[LAK on r²SCAN geometries] Ga2O3 in the amorphous state, Ga atom (bonded to 5 O at 1.84 to 2.10 Å), defect-free, quenched sample 6 (remark: such values missed their lab check; a learned potential made the glass; the sign means little, as η is near 1): ⁷¹Ga NMR quadrupolar coupling parameter C_Q = 15.2 MHz